Simulation summary

* Nb₂CSe₂ in No. 166, initialized in the R3̄m phase: RPA@r²SCAN formation enthalpy -0.89 eV per atom
* C₈Br₈O₂Te₂ in No. 2: rVV10 formation enthalpy 0.01 eV per atom
* SbAl4BAs6 in P3m1: PET-MAD-S 1.6 (machine-learned potential) formation enthalpy -0.23 eV per atom
* MnCoSn in Cmcm: DFT-HSE06 (remark: doubtful: it relaxed to a cell whose proportions differ from the given one's by over 8%) formation enthalpy -0.09 eV per atom